First-principles data

| crystal | symmetry | experimental value | method | calculated band gap [eV] |
|---|---|---|---|---|
| Cr3Li4Nb2O16V3 | Cm | - | r2SCAN+U | 1.29 |
| O6SnTeTl2 | P-31c | - | HSE06 hybrid DFT | 2.98 |
| BaPt2Sb2 | C2/m | BaPt2Sb2 (CaBe2Ge2 type, P4/nmm): band gap 0 eV (a metal, no gap) | HSE06 hybrid DFT | 0.00 |
| CrGeTe4 | Imma | - | HSE06 hybrid DFT | 0.00 |
| ClH5Sr3 | Cmcm | - | HSE06 hybrid DFT | 3.22 |
| BrClPaSe2 | P-1 | - | r2SCAN+rVV10 | 0.28 |
| Ce2Cl2NS | Pmc2_1 | - | HSE06 hybrid DFT | 0.42 |
| Cl6CsLiPb | P312 | - | HSE06 hybrid DFT | 2.96 |